Calculated properties

lead iridium tungsten oxide (Pb4Ir3WO14) (R-3m) | r²SCAN | mass per unit volume: 10.69 g/cc | decomposition energy (negative if stable): 96 meV per atom | cohesive energy E_c: 4.94 eV/atom | density of states at the Fermi energy: 0.34 per eV per atom
BaNi2Pt6HgSi8 (P1) | GGA-PBEsol | mass per unit volume: 9.99 g/cc | decomposition energy (negative if stable): 72 meV per atom | density of states at the Fermi energy: 0.19 per eV per atom
copper gold niobium selenide (CuAu2NbSe4) (P-42m) | r²SCAN+rVV10 | mass per unit volume: 7.14 g/cc | decomposition energy (negative if stable): 61 meV per atom | cohesive energy E_c: 4.08 eV/atom
NaIn6Sb6 (R-3m) | r²SCAN+rVV10 | mass per unit volume: 5.43 g/cc | decomposition energy (negative if stable): 29 meV per atom | cohesive energy E_c: 2.81 eV/atom | density of states at the Fermi energy: 0.15 per eV per atom
Sc6NbTe7Br7 (C2) | r²SCAN+D4 | mass per unit volume: 4.57 g/cc | decomposition energy (negative if stable): 121 meV per atom
Ti4ON (P-3m1) | r²SCAN | mass per unit volume: 5.02 g/cc | decomposition energy (negative if stable): 16 meV per atom | cohesive energy E_c: 6.10 eV/atom | density of states at the Fermi energy: 0.47 per eV per atom
magnesium nickel oxide (Mg4NiO5) (Fdd2) | r²SCAN | mass per unit volume: 4.15 g/cc | decomposition energy (negative if stable): 82 meV per atom | cohesive energy E_c: 5.11 eV/atom
cesium scandium telluride (CsSc2Te2) (I4/mmm) | r²SCAN | mass per unit volume: 4.56 g/cc | decomposition energy (negative if stable): 86 meV per atom | cohesive energy E_c: 3.78 eV/atom | density of states at the Fermi energy: 0.41 per eV per atom
vanadium ruthenium germanide (VRu4Ge3) (Im-3m) | r²SCAN | mass per unit volume: 10.38 g/cc | decomposition energy (negative if stable): 65 meV per atom | cohesive energy E_c: 5.47 eV/atom | density of states at the Fermi energy: 0.51 per eV per atom
rubidium telluride (Rb2Te3) (Cmc21) | r²SCAN+rVV10 | mass per unit volume: 4.56 g/cc | decomposition energy (negative if stable): -19 meV per atom | cohesive energy E_c: 2.70 eV/atom
CdSiP2 (I-42d) | r²SCAN | mass per unit volume: 3.96 g/cc | decomposition energy (negative if stable): -114 meV per atom | cohesive energy E_c: 3.42 eV/atom; vs measured: density 4 g/cm³ (chalcopyrite)
TaZnCN (P3m1) | r²SCAN | mass per unit volume: 9.77 g/cc | decomposition energy (negative if stable): 321 meV per atom | cohesive energy E_c: 5.82 eV/atom
Mn2Rh3Bi intermetallic (P4/nmm) | r²SCAN | mass per unit volume: 11.11 g/cc | decomposition energy (negative if stable): 37 meV per atom | cohesive energy E_c: 4.49 eV/atom | density of states at the Fermi energy: 0.26 per eV per atom
rhodium zinc antimonide (RhZnSb) (Fm-3m) | r²SCAN+rVV10 | mass per unit volume: 8.80 g/cc | cohesive energy E_c: 3.83 eV/atom | density of states at the Fermi energy: 0.601 per eV per atom
GeTe (R-3m) | r²SCAN+rVV10 | mass per unit volume: 5.84 g/cc | cohesive energy E_c: 3.35 eV/atom | density of states at the Fermi energy: 0.034 per eV per atom; vs measured: GeTe (R3m): density 6.2 g/cm³, cohesive energy 589 kJ/mol (heats of formation)
CaYMgNbO6 (P21) | r²SCAN | mass per unit volume: 4.82 g/cc | decomposition energy (negative if stable): 1 meV per atom | cohesive energy E_c: 6.48 eV/atom